DFT results

harmonic transition-state theory on r²SCAN+rVV10//rev-vdW-DF2 gives the splitting of adsorbed SiI3N(C(CH3)(NCH3))(CH3) into surface-bound SiI3 and N,N'-dimethylacetamidinate fragments on the NiSi(111) face terminated by both nickel and silicon (Me-amd: N,N'-dimethylacetamidinate) (remark: the same calculation in rev-vdW-DF2 missed its lab check on barriers; a lower, chelated state may have been missed; a lower path, on which other bonds change too, may exist; only an estimate, as no saddle converged) a decadic logarithm of the forward rate coefficient in s⁻¹ at 200 °C of 3.1, a decadic logarithm of the forward rate coefficient in s⁻¹ at 300 °C of 4.8 and a decadic logarithm of the forward rate coefficient in s⁻¹ at 400 °C of 6.0.